Calculated properties

Calculations on hydrogen interstitial close to the amorphous Al2O3/amorphous InGaZnO4 interface (d = 1.7 Å from interface 2 into a-InGaZnO4, bonding: 1 O (q = +1), 1 In (q = -1)) with hybrid DFT (HSE06) (remark: one site in one model) yield a total spin magnetisation in charge state -1 of 0.00 μ_B, a distance from the H atom to its nearest bonded neighbor, In, in the -1 charge state of 1.786 angstrom and an IAO atomic charge of H for the defect in charge state -1 of -0.22 e. With hybrid DFT (HSE06), we obtain for missing O atom near the interface of amorphous SiO2 with amorphous InGaZnO4, atomistic model 2 (interface 2, depth 0.5 Å into a-InGaZnO4, CN(In) = 2, CN(Si) = 1) (remark: one site in one model; the defect moves or rebonds away from this site) a total spin magnetisation in charge state +2 of 0.00 μ_B and a closest In–In distance across the vacancy at charge +2 of 4.12 angstrom. Calculations on interstitially incorporated H close to where the SiO2 film meets the 4H-SiC(1-100) substrate (1.8 Å deep in the amorphous SiO2 measured from interface #1, number of O bonds 1 for charge +1 e and 1 for charge -1 e) with hybrid DFT (HSE06) (remark: one site in one model) yield a total spin magnetisation in charge state +1 of 0.00 μ_B, a distance from the H atom to its nearest bonded neighbor, O, in the +1 charge state of 0.999 angstrom and an IAO atomic charge of H for the defect in charge state +1 of 0.40 e.